Calculations on YZr2O5Cl (P21/c) with r²SCAN yield a ρ_calc of 5.13 g/cc, a ΔE vs. competing phases of 29 meV atom⁻¹ and an atomisation energy per atom of 7.06 eV/atom.
Calculations on W3Ni4Pt2 (C2/m) with r²SCAN yield a volume per atom of 13.2 Å^3/atom.